DFT results

## Cu$_2$Zn$_3$ in Imma
r²SCAN results
mean atoms-in-molecules (AIM) charge on Cu: -0.20 e
mean atoms-in-molecules (AIM) charge on Zn: 0.14 e

## TiCo$_2$Zn in P4/mmm
r²SCAN results
ρλ along the worst axis: 113 ×10⁻¹⁶ Ω m²

## Ca2Pd5Ge2 in P4/mmm
r²SCAN results
mean atoms-in-molecules (AIM) charge on Ca: 1.40 e
mean atoms-in-molecules (AIM) charge on Pd: -0.56 e
mean atoms-in-molecules (AIM) charge on Ge: -0.01 e

## BaSr$_3$Ir in Cmcm
r²SCAN+rVV10 results
E$_{form}$: -0.14 eV/atom

## Ba2OsN4 in P21/m
HSE results
computed minimum direct band gap: 3.18 eV
computed band-gap energy (incl. SOC): 3.11 eV
computed spin-orbit-corrected direct band-gap energy: 3.19 eV

## Ca$_2$CuAuN in P2$_1$/m
r²SCAN results
cell volume per atom: 19.6 Å³ per atom

## La$_4$YTe$_5$ in I4/mmm
r²SCAN+rVV10 results
La 5d projected DOS at the Fermi level (states/eV per La atom): 0.94
La 4f projected DOS at the Fermi level (states/eV per La atom): 0.22
Y 4d projected DOS at the Fermi level (states/eV per Y atom): 0.94
Te 5s projected DOS at the Fermi level (states/eV per Te atom): 0.006
Te 5p projected DOS at the Fermi level (states/eV per Te atom): 0.072

## Tl$_2$NiPd$_3$Se$_6$ in P-3m1
r²SCAN results
d$_{NN}$(Ni–Se): 2.41 Å
d$_{NN}$(Pd–Se): 2.47 Å
d$_{NN}$(Tl–Pd): 3.02 Å